Calculated properties

1. CH2OH* → CH2* + OH* on Al-terminated NiAl(100): rev-vdW-DF2 transition-state C–O bond length for the bond being broken 2.17 angstrom, magnitude of the imaginary frequency at the transition state in the rigid-slab approximation 293 1/cm, net Bader charge of the adsorbate at the transition state -1.29 e, zero-point vibrational energy correction to the forward reaction barrier -0.12 eV
2. HCOOH* dissociation to HCO* + OH* on Ru(10-15) with 1.8 acac/nm² preadsorbed, 1.69 nm² cell, acac: acetylacetonate: rev-vdW-DF2 transition-state C–O bond length for the bond being broken 2.01 angstrom, magnitude of the imaginary frequency at the transition state in the rigid-slab approximation 278 1/cm, net Bader charge of the adsorbate at the transition state -0.67 e, zero-point vibrational energy correction to the forward reaction barrier -0.08 eV